Calculated properties

1. BaLuPd2P2 (#12): MACE-MPA-0 (machine-learned potential) maximum phonon frequency at Γ (simulation cell) 269.1 cm^-1